formula, space group, case, method, remark, result
SrMoGeO5, C2/c, "neutral O vacancy (site 1 of 3), 32-atom cell", r2SCAN meta-GGA, doubtful, net spin magnetic moment per cell 10 μB
Ba2Si3O8, P21/c, "(100) surface, 12.4 Å film", HSE06 hybrid DFT, -, calculated minimum direct energy gap 5.314 eV
Ta4NbW11, "P-4m2, No. 115", -, DFT (PBEsol), -, N(E) within ~0.4 eV of EF 0.470 states/eV per atom; isotropic shear modulus μ (Hill approximation) 117.1 GPa; isotropic Young's modulus in the Voigt–Reuss–Hill (VRH) scheme 309.0 GPa; c11 437.9 GPa; c12 224.0 GPa; c13 193.3 GPa
LaPtGe2, "Cmcm, No. 63", -, PET-MAD-S 1.6 (machine-learned potential), -, bulk modulus K 87 GPa
ZrPtSe2Te2, "P3m1, No. 156", "neutral Zr-site vacancy (next to 6 Se), 36-atom cell", rVV10, -, N(E) within ~0.4 eV of EF 0.411 states/eV per atom
Ba3Pd7Ag2, "C2/m, No. 12", "In-for-Ag substitution, 1 in 6", r2SCAN meta-GGA, -, N(E) within ~0.4 eV of EF 0.287 states/eV per atom
ZrS2, "C2/m, No. 12", "Se-for-S substitution (site 2 of 3), 16.7% Se", HSE06 hybrid DFT, -, unit-cell edge length a 18.86 Å; lattice constant b 3.723 Å; c lattice constant 6.041 Å; average distance from the dopant site to its 3 nearest neighbors 2.673 Å; change in average atomic volume 1.429 %
SrZnO2, "Pna2_1, No. 33", -, HISS, -, electron band mass 0.38 m0
WSi2O6, "C2/c, No. 15", "Nb-for-W substitution, 1 in 4", HSE06 hybrid DFT, -, calculated widest DOS gap near the Fermi level EF 2.196 eV
BaSrIn2P2, Imma, -, SCAN+rVV10, doubtful: it includes the strain energy of another functional's geometry, alloy formation enthalpy from the P4/nmm parent compounds SrInP and BaInP 13.18 meV atom⁻¹
NpS(001) slab, "Fm-3m, No. 225", 13.5 Å film, PBEsol+D4, -, net magnetization 1.94 μ_B/atom
VPd3Au12, "P4/mmm, No. 123", "Zn-for-Pd substitution (site 2 of 2), 1 in 6", MACE-MPA-0 (machine-learned potential), -, substitutional energy -0.21 eV
MgScPd6, "P4/mmm, No. 123", "neutral Pd-site vacancy (next to 8 Pd and 4 Sc), 32-atom cell", r2SCAN meta-GGA, -, N(E) within ~0.4 eV of EF 0.723 states/eV per atom
Sr2CaAu, "Cmcm, No. 63", -, DFT (PBEsol), -, N(E) within ~0.4 eV of EF 0.965 states/eV per atom
InCdTiCl6(11-20) slab, "P312, No. 149", 13.2 Å film, r2SCAN meta-GGA, -, conduction band minimum below the vacuum level 4.72 eV
HfIrIn(10-10) slab, "P-62m, No. 189", 8.8 Å film, HSEsol, -, calculated electronic band gap 0.00 eV
Co2P2O7, C2/m, -, HSE12, -, calculated electronic band gap 5.55 eV
V2O3, "R-3, No. 148", "Ti-for-vanadium substitution (site 2 of 3), 25% Ti", WC, -, N(E) within ~0.4 eV of EF 0.723 states/eV per atom; degree of spin polarisation around EF 29.94 %; net spin magnetic moment per cell 2.479 μB; largest on-site spin moment 1.181 μB
LaYNi4Sn2(11-20) slab, "P-6m2, No. 187", 6.5 Å film, DFT (PBEsol), -, N(E) within ~0.2 eV of EF 0.755 states/eV per atom
BaNb2O6(100) slab, "Pbam, No. 55", 9.1 Å film, r2SCAN+D3(BJ)-ATM, -, surface energy γ 0.88 J/m^2
ZrAuGa, Pnma, "Pb substituting for Ga, 1 in 8", DFT (PBEsol), -, N(E) within ~0.4 eV of EF 0.436 states/eV per atom
Rb4Hg2O, "C2/m, No. 12", -, vdW-DF3-opt2, doubtful, N(E) within ~0.2 eV of EF 0.334 states/eV per atom
CuAlTe2, "I-42d, No. 122", "Pt-for-Cu substitution, 1 in 8", r2SCAN meta-GGA, -, unit-cell edge length a 6.027 Å; c lattice constant 12.10 Å; average distance from the dopant site to its 4 nearest neighbors 2.623 Å; change in average atomic volume 0.268 %
HfTi2GeO8, "Pm, No. 6", "neutral interstitial H atom, 24-atom cell", rSCAN, doubtful, net spin magnetic moment per cell 1 μB; largest on-site spin moment 0.307 μB
Zr2Pt2Ga(100) slab, "C2/c, No. 15", 13.3 Å film, HSE06 hybrid DFT, doubtful: it includes the strain energy of another functional's geometry, surface energy γ 2.00 J/m^2
ordered Cd0.375Zn0.625O, "Pm, No. 6", -, DFT (PBEsol), -, heat of formation -1.27 eV/atom
IrNiO4, -, "(010)-oriented slab, about 12 Å thick ({110} on the underlying tetragonal axes), with S for the outermost O", vdW-DF-C09, -, calculated electronic band gap 0.00 eV
WAl, Fd-3m, "(110) surface, 8.8 Å film", mBEEF, -, surface energy γ 2.32 J/m^2
Sn3Se4(001) slab, "C2/m, No. 12", 18.6 Å film, vdW-DF2, -, vacuum work function 5.14 eV
NiCu2Zn3(110) slab, "P4/mmm, No. 123", 3.7 Å film, DFT-LDA, doubtful, N(E) within ~0.2 eV of EF 0.433 states/eV per atom
Ta2Nb4CN5, C2/m, "neutral Nb vacancy (next to 6 N), 36-atom cell", DFT (PBEsol), -, N(E) within ~0.4 eV of EF 0.296 states/eV per atom
Sc2InGa2N5, "R-3m, No. 166", -, HSE06 hybrid DFT, -, calculated widest DOS gap near the Fermi level EF 2.088 eV; calculated gap between the highest occupied and lowest unoccupied levels 2.088 eV